Simulation summary

Calculations on InSeBr in No. 14 with r2SCAN+rVV10 yield a field gradient Vzz (Br) of -9.53 ×10²¹ V/m², a field gradient's asymmetry (Br) of 0.63, a quadrupole coupling size (Br) of 71.1 MHz and a highest NQR line (Br) of 37.8 MHz.